compound & space group & case & method & remark & result \\
\hline
a shorted capacitor of wurtzite Al0.67Sc0.33N (0001) between W-ended WN(0001) electrodes & - & 8 cation planes thick, ordered alloy with zigzag chains of the rarer cation, NiAs-type WN strained to fit the film, abrupt single-domain model, at the interface that the polarization points away from & r2SCAN+rVV10 & not checked against measurements & areal number density of film Sc to electrode W contacts 14.5 per nm²; smallest interatomic separation between film-side Sc and electrode-side W 2.71 Å; average Sc(film)–W(electrode) contact distance 3.19 Å \\
Zr$_3$Te & I$\bar{4}$ & r2SCAN structure & PBEsol + Boltzmann transport with a constant mean free path & not checked against measurements & transverse Lorentz-force magnetoresistance Δρ/ρ (mean over three axes, B × MFP = 100 T nm) 4.0 %; transverse Lorentz-force magnetoresistance Δρ/ρ (mean over three axes, B × MFP = 1000 T nm) 99 %; ordinary (orbital) longitudinal magnetoresistance averaged over three axes at a field–mean-free-path product of 100 T nm 1.6 %; ordinary (orbital) longitudinal magnetoresistance averaged over three axes at a field–mean-free-path product of 1000 T nm 26 % \\
monoclinic P21/c HfO$_2$ with 18.8% cation-site Sm doping and 4.69% of O sites vacant for charge compensation & - & stress-free, one quasi-random Hf26Sm6O61 cell & HSE06 on r2SCAN+rVV10 geometries & not checked against measurements; the polar phase is strongly distorted & energy referenced to the polar Pca21 structure -18.2 meV per formula unit \\
6-atom tungsten cluster on the (0001) surface of titanium & - & unreacted with the surface & r2SCAN+rVV10 & this method missed its lab check; rests on an intact structure that is metastable against reacting with the surface; the slab's magnetism may be an artefact & energy of the heaped or upright form less the flat-lying form 0.37 eV \\
reduced-density amorphous InGaZnO$_4$ (ρ = 4.75 g cm⁻³) & - & O atom (bonded to 2 In and 2 Zn; 3.48 Å from the defect) at an O vacancy (charge +2; the missing O was bonded to 3 In and 1 Ga; nearest metals In at 2.0 Å, Ga at 2.2 Å, In at 2.4 Å, In at 2.8 Å and Zn at 3.5 Å) & LAK on r2SCAN geometries & such values missed their lab check; a learned potential made the glass & C_Q(¹⁷O) 3.04 MHz \\
IrLaGe & I4$_1$md & r2SCAN structure & r2SCAN meta-GGA & - & average carrier speed at the Fermi level 3.92 ×10⁵ m/s \\
gaseous Al(NEtMe)3 & - & name: tris(ethylmethylamido)aluminium & r2SCAN-D4//ωB97X-D3(BJ) & not checked against measurements & adiabatic ionisation energy 7.05 eV \\
fcc Ir(100) with a thin Ta capping layer prepared by melt-quenching & - & layer of 26 atoms per nm², mean of 2 samples, 118 Å² surface cell & r2SCAN + Boltzmann transport & this method missed its lab check; a learned potential made the layer; so thin a layer can crystallize, which makes the result depend on the cell; the samples are probably one ordered structure & 1 − p, with p the Fuchs specularity parameter (0 for specular reflection) 0.588; excess resistivity × film thickness per surface, thick-film limit 4.36 μΩ cm nm \\
the gas-phase reaction Pt(allyl)2 → Pt(allyl) + allyl & - & - & r2SCAN-D4//PBE0-D3(BJ) & not checked against measurements & bond dissociation enthalpy (BDE) at 298 K 373.4 kJ/mol \\
3C-SiC & F-43m & - & GGA-PBEsol & - & onsite force constant Φ$_{ii}$ of the silicon atom along any direction 25.2 eV/Å² \\
amorphous ZrF$_4$ model & - & reaction ZrCl3* + F* → Zr vacancy + ZrFCl3(g) at a top Zr atom (originally bonded to 6 F), 1.39 nm² cell & RPBE//r2SCAN+rVV10 & not checked against measurements; a state may be metastable; one site of one small amorphous model & etch product desorption energy -0.09 eV \\
Pca2₁ HfO$_2$ with 6.25% Lu on cation sites, compensated by vacancies on 1.56% of O sites & - & stress-free, one quasi-random Hf30Lu2O63 cell, uniform polarization reversal through the tetragonal structure & DFT-LDA & not checked against measurements; the tetragonal structure is distorted & polarisation switching barrier 61.2 meV per formula unit; ΔE between final and initial polarization states, E$_{final}$ − E$_{initial}$, with dopants kept on their original sites 10.3 meV per formula unit; spontaneous polarisation along c, taken as half the switched charge 52.3 μC/cm² \\
fcc Ir(111) substrate with a thin melt-and-quench TiN coating & - & layer of 45 atoms per nm², mean of 2 samples, 102 Å² surface cell & r2SCAN meta-GGA & a learned potential made the layer & average Ir–Ti bond length between deposited atoms and the substrate 2.87 Å \\
the aqueous cleavage of the Hf-N bond of Hf(NH2)3-NHHf(NH2)3 (a cluster model of a nitrogen-rich nitride of Hf) by F⁻ & - & 3 further explicit waters, etchant at 1 mol/L, a path on which the metal first binds the new group & ωB97M-V/C-PCM//B3LYP-D4 & this method missed its lab check; includes the metal's uptake of water; the metal may hold too few waters; forms with a further bridge, which can be much lower, were left out & ΔG of the reactant complex vs. separated reactants (25 °C) -230.9 kJ/mol; G(TS1) − G(separated reactants) for Hf–F formation at 25 °C -203.8 kJ/mol; Gibbs energy with respect to the infinitely separated reactants of the intermediate with the bond intact and a new group other than water coordinated to the metal at 25 °C -264.5 kJ/mol; ΔG of TS2 vs. separated reactants (Hf–N cleavage, 25 °C) -234.5 kJ/mol; Gibbs energy ΔG of the post-reactive complex relative to the reactants at infinite separation (25 °C) -271.0 kJ/mol \\
pristine Cu(111) & - & surface Cu atom (bonded to 9 Cu, and to Cl of the adsorbate; 0.1 Å above the adsorbate-free surface's top heavy atom; one of 2 alike) beside intact adsorbed SbCl3, coverage 1.14 per nm² & r2SCAN+rVV10 & at best metastable, as a reacted form is lower & shortest Cu–Cu bond length 2.51 Å; Cu-Cu bond length (max) 2.58 Å; length of the Cu-Cl bond to the adsorbed species 2.53 Å \\
wurtzite Al$_{0.67}$Sc$_{0.33}$N containing 16.7 at.% yttrium relative to total cations & - & (0001) film at -3% biaxial strain, one quasi-random Al24Sc16Y8N48 cell, single domain & r2SCAN meta-GGA & not checked against measurements & elastic constant C$_{11}$ 264 GPa; elastic constant C$_{12}$ 154 GPa; elastic constant C$_{13}$ 131 GPa; elastic constant C$_{33}$ 219 GPa; elastic constant C$_{44}$ 69 GPa \\